Calculated properties

Calculations on a sheet of MgTe in R-3m (3 layers) with r2SCAN+D3(BJ) yield an ionization energy of 5.88 eV.

Calculations on a (010)-oriented orthorhombic ZnGeN2 surface (t_film = 16.0 Å) with LAK yield an ionization energy of 6.24 eV.

Calculations on a sheet of Bi3InSb2Te9 in Cm (2 layers) with HSEsol+SOC (remark: doubtful) yield an ionization energy of 5.35 eV.

With HSE06 hybrid DFT, we obtain for a (001)-oriented beta-PbO2 surface in P42/mnm (t_film = 6.8 Å) an ionization energy of 8.02 eV.

With GGA-PBEsol, we obtain for a (11-20)-oriented trigonal Al3GaN2P2 surface in P3m1 (t_film = 7.0 Å) an ionization energy of 5.35 eV.

Calculations on a (010)-oriented orthorhombic PtSnO4 surface in Cmmm (t_film = 6.6 Å) with HISS+SOC yield an ionization energy of 8.11 eV.

Calculations on a (111) film of PtFr2I6 (around 13 Å in thickness, indices relative to the ordered structure's axes, outermost Fr exchanged for Rb) with mBEEF yield an ionization energy of 6.07 eV.

With r2SCAN meta-GGA, we obtain for a (100)-oriented tetragonal CuBaPS4 surface in I-4 (t_film = 13.5 Å) an ionization energy of 4.99 eV.